| crystal | system | functional | remark | -1/-2 trap level above the valence band edge of amorphous Hf0.5Zr0.5O2 [eV] |
|---|---|---|---|---|
| oxygen interstitial near the heterointerface of an amorphous Hf0.5Zr0.5O2 film on amorphous SiO2 | amorphous Hf0.5Zr0.5O2 layer, 1.2 Å away from interface 1, bonded to 3 zirconium atom(s) when the charge is +1 and 3 when it is -2 | HISS | one site in one model; a metastable level in HSE06; includes a wider rearrangement of the stack; the defect moves or rebonds away from this site; the same calculation in HSE06 missed its lab check | 1.71 |